Calculated properties

crystal & space group & system & method & remark & result \\
\hline
K-phase YSiO2N & No. 15 & carbon-on-oxygen substitution (C_O), frac. coords [0.16, 0.48, 0.7], Wyckoff symbol 8f & r²SCAN with HSE06 band edges & By its imaginary polar vibration the perfect crystal would distort at 0 K, and these numbers are for the undistorted form & E(-1/-2) - E_VBM 3.01 eV; E_CBM - E(-1/-2) 2.76 eV \\
Na8Ga2O7 & P21/c & O vacancy, site 4e at 0.04 0.65 0.61 & DD-RSH-CAM & further charges may be stable & E(+2/+1) - E_VBM 3.73 eV; E_CBM - E(+2/+1) 2.58 eV; E(+1/0) - E_VBM 4.34 eV; donor ionization energy (+1/0) 1.97 eV \\
Ag2CdSiTe2Se2 & No. 5 & tellurium-site vacancy (V_Te) & DD-RSH-CAM & - & E(+2/0) - E_VBM 0.50 eV; E_CBM - E(+2/0) 1.09 eV; acceptor ionization energy (0/-1) 1.01 eV; E_CBM - E(0/-1) 0.58 eV; E(-1/-2) - E_VBM 1.38 eV; E_CBM - E(-1/-2) 0.22 eV \\
Zn4(P2S6)3 & C2/m & Cl on S's site, site 8j at 0.08 0.35 0.34 & HSE & further charges may be stable & E(+1/-1) - E_VBM 1.61 eV; E_CBM - E(+1/-1) 1.16 eV \\
zinc-blende silicon carbide & - & interstitial magnesium (Mg_i) & r²SCAN with HSE06 band edges & further charges may be stable & E(+2/+1) - E_VBM 2.06 eV; E_CBM - E(+2/+1) 0.17 eV; donor ionization energy (+1/0) 0.04 eV \\
cuspidine-type Pr4Ga2O9 & - & erbium-on-praseodymium substitution (Er_Pr), Wyckoff position 4e at (0.47, 0.59, 0.19) & r²SCAN with HSE06 band edges & 4f levels left out & E(+1/0) - E_VBM 0.91 eV; donor ionization energy (+1/0) 4.24 eV \\
Sc2(CN2)3 & R-3c & interstitial Sc & r²SCAN with HSE06 band edges & further charges may be stable & E(-1/-3) - E_VBM 3.89 eV; E_CBM - E(-1/-3) 0.77 eV \\
boron subarsenide & No. 166 & sulfur-on-arsenic substitution (S_As) & r²SCAN with HSE06 band edges & - & E(+1/0) - E_VBM 1.96 eV; donor ionization energy (+1/0) 1.45 eV; acceptor ionization energy (0/-1) 3.04 eV; E_CBM - E(0/-1) 0.36 eV \\
NbS4 & No. 15 & phosphorus-on-sulfur substitution (P_S), frac. coords [0.25, 0.44, 0.56], Wyckoff symbol 8f & DD-RSH-CAM & - & acceptor ionization energy (0/-1) 0.88 eV; E_CBM - E(0/-1) 0.98 eV \\
ordered GeTe0.5Se0.5 & No. 160 & fluorine-on-selenium substitution (F_Se) & r²SCAN+rVV10 with HSE06 band edges & - & E(+1/0) - E_VBM 0.04 eV; donor ionization energy (+1/0) 0.42 eV; acceptor ionization energy (0/-1) 0.18 eV; E_CBM - E(0/-1) 0.27 eV \\
Ca6Bi2AsP & P21/c & Bi on As's site & DD-RSH-CAM & further charges may be stable & E(+2/0) - E_VBM 0.12 eV; E_CBM - E(+2/0) 1.37 eV \\
carbon & No. 227 & beryllium-tin pair (Be_C–Sn_C) & r²SCAN & - & E(+1/0) - E_VBM 0.20 eV; acceptor ionization energy (0/-1) 4.37 eV; E(-1/-2) - E_VBM 4.78 eV \\
Ba2SiSe4 & No. 11 & silicon-on-selenium antisite defect (Si_Se), Wyckoff position 2e at (0.59, 0.25, 0.36) & r²SCAN+rVV10 with HSE06 band edges & - & E(+2/+1) - E_VBM 0.50 eV; E_CBM - E(+2/+1) 2.75 eV; E(+1/0) - E_VBM 1.34 eV; donor ionization energy (+1/0) 1.91 eV; acceptor ionization energy (0/-1) 1.85 eV; E_CBM - E(0/-1) 1.40 eV \\
Tl3Cu3Ta2S8 & No. 5 & copper-site vacancy (V_Cu), Wyckoff position 4c at (0.13, 0.25, 0.68) & HSE & - & acceptor ionization energy (0/-1) 0.07 eV; E_CBM - E(0/-1) 2.55 eV \\
monoclinic zirconium dioxide & No. 14 & lanthanum-strontium pair (La_Zr–Sr_Zr) & PBE0 & the host may rearrange around La_Zr–Sr_Zr(-1) & E(-1/-3) - E_VBM 2.11 eV \\
Ga2GeSe & No. 122 & boron-on-germanium substitution (B_Ge) & r²SCAN with HSE06 band edges & - & acceptor ionization energy (0/-1) 0.03 eV; E_CBM - E(0/-1) 1.17 eV \\
tetragonal CsAg5Te3 & #136 & substitutional neodymium impurity at the silver site, at (x, y, z) = (0.18, 0.82, 0), Wyckoff 4g & HSE & further charges may be stable; 4f levels left out & E(+2/+1) - E_VBM 0.48 eV; E_CBM - E(+2/+1) 0.05 eV; E(+1/0) - E_VBM 0.51 eV; donor ionization energy (+1/0) 0.01 eV \\
MgCd2Te3 & No. 9 & nitrogen-on-tellurium substitution (N_Te), on the 4a site, fractional coordinates 0.38, 0.42, 0.13 & HSE & further charges may be stable & E(+1/-1) - E_VBM 0.13 eV; E_CBM - E(+1/-1) 2.02 eV \\
double perovskite Sr2YSbO6 & - & silicon-on-antimony substitution (Si_Sb) & r²SCAN with HSE06 band edges & further charges may be stable & acceptor ionization energy (0/-1) 1.65 eV; E_CBM - E(0/-1) 4.12 eV \\
ordered Sr2.5Ca0.5AlO4F & No. 42 & strontium-site vacancy (V_Sr), crystallographic site 8d, x/a = 0.17, y/b = 0, z/c = 0.34 & r²SCAN with HSE06 band edges & further charges may be stable & E(-1/-2) - E_VBM 1.53 eV; E_CBM - E(-1/-2) 4.46 eV \\
BeZnSi2P4 & No. 82 & zinc-site vacancy (V_Zn) & HSE & - & E(+2/-1) - E_VBM 0.42 eV; E_CBM - E(+2/-1) 1.55 eV; E(-1/-2) - E_VBM 0.96 eV; E_CBM - E(-1/-2) 1.01 eV \\
magnesium diselenite & No. 60 & carbon-on-oxygen substitution (C_O), Wyckoff position 4c at (0, 0.43, 0.25) & HSE & further charges may be stable & E(+2/+1) - E_VBM 1.19 eV; E_CBM - E(+2/+1) 3.21 eV; E(+1/0) - E_VBM 2.24 eV; donor ionization energy (+1/0) 2.16 eV; E(0/-2) - E_VBM 2.62 eV; E_CBM - E(0/-2) 1.77 eV \\
ordered Mg0.25Hg0.75Te & No. 215 & mercury-site vacancy (V_Hg) & HSE & further charges may be stable & E(+2/0) - E_VBM 0.12 eV; E_CBM - E(+2/0) 0.65 eV; E(0/-2) - E_VBM 0.40 eV; E_CBM - E(0/-2) 0.37 eV \\
ordered Mg0.5Zn0.5Se & No. 122 & zinc-on-selenium antisite defect (Zn_Se) & HSE & - & acceptor ionization energy (0/-1) 2.96 eV; E_CBM - E(0/-1) 0.10 eV \\
ordered Hf0.5Zr0.5O2 & No. 7 & aluminum-lanthanum pair (Al_Hf–La_Hf), atomically ordered alloy & r²SCAN & the host may rearrange around Al_Hf–La_Hf(+2); the host may rearrange around Al_Hf–La_Hf(+1) & E(+2/+1) - E_VBM -0.24 eV \\
Ba6Te3SeS2 & C2/m & F on Te's site, site 4g at 0 0.34 0 & r²SCAN+rVV10 with HSE06 band edges & - & E(+1/0) - E_VBM 2.31 eV; donor ionization energy (+1/0) 0.04 eV \\
bixbyite In2O3 & Ia-3 & Mg on In's site & PBE0 & - & acceptor ionization energy (0/-1) 1.14 eV \\
CaZn2As2 & No. 164 & lithium-on-zinc substitution (Li_Zn) & HSE & - & acceptor ionization energy (0/-1) 0.01 eV; E_CBM - E(0/-1) 1.27 eV \\
TlCuThSe3 & No. 63 & fluorine-on-selenium substitution (F_Se), frac. coords [0, 0.37, 0.57], Wyckoff symbol 8f & HSE & - & E(+1/-1) - E_VBM 2.03 eV; E_CBM - E(+1/-1) 0.23 eV \\
Bi4V2O11 & No. 2 & vanadium-on-bismuth antisite defect, on the 2i (0.26, 0.09, 0.35) site & HSE & further charges may be stable & E(+2/+1) - E_VBM 2.00 eV; E_CBM - E(+2/+1) 1.30 eV; E(+1/0) - E_VBM 2.50 eV; donor ionization energy (+1/0) 0.80 eV \\
palladium(II) sulfate & No. 15 & palladium-site vacancy (V_Pd) & HSE & further charges may be stable & E(-1/-2) - E_VBM 1.52 eV; E_CBM - E(-1/-2) 1.63 eV \\
ZrP2S6 & P42/m & Se on S's site, site 4j at 0.18 0.84 0 & HSE & - & E(+2/0) - E_VBM 0.11 eV; E_CBM - E(+2/0) 2.39 eV \\